- NiTaB2 in I41/amd, #141, (110)-oriented surface: r²SCAN surface energy σ 2.90 J/m2
- CuNaS in P63/mmc, #194: r²SCAN electronic contribution to the dielectric constant from r2SCAN 6.30
- AlNi3Fe2 in C2/m, #12: r²SCAN volume per atom 11.4 Å³/atom
- SnClF3 in I41/a, #88: r²SCAN magnetization M 0.00 μB per atom
- Zr2CeN4 in C2/m, #12, (10-2)-oriented surface: r²SCAN surface energy σ 1.46 J/m2
- TiCu3Te4 in P-43m, #215, (100)-oriented surface: r2SCAN+rVV10 E_vac − E_F 4.92 eV
- Sr3Mg3Sb4 in I-43d, start: r²SCAN: G0W0@r2SCAN smallest direct energy gap from single-shot GW with r²SCAN orbitals and eigenvalues 1.62 eV, difference between the direct and fundamental band gaps (G0W0 from r2SCAN) 0.07 eV
- Tc2Mo2Ti2Sc in R-3m, #166, (10-17)-oriented surface: r²SCAN E_vac − E_F 4.49 eV